Calculated properties

amorphous InGaZnO4 of low density (5.24 g/cm³), Zn atom (bonded to 4 O; 3.31 Å from the defect) at interstitial H (charge -1; as a hydroxyl; nearest metals Ga at 2.5 Å, Ga at 2.7 Å, In at 2.7 Å, Ga at 3.3 Å and Zn at 3.3 Å) / r2SCAN (remark: not checked against measurements; a learned potential made the glass; metals trap two of the electrons, and in HSE06 such forms are almost never as stable as charge +1; includes a lasting rearrangement of the glass; without the cell's charged background, about 0.2 eV higher per unit of positive charge; with the core hole its sign may differ) / Zn 1s binding energy shift in the initial-state approximation, relative to the Zn mean in the pristine film 0.20 eV / initial-state ΔBE(Zn 1s) vs. the same atom without the defect 0.01 eV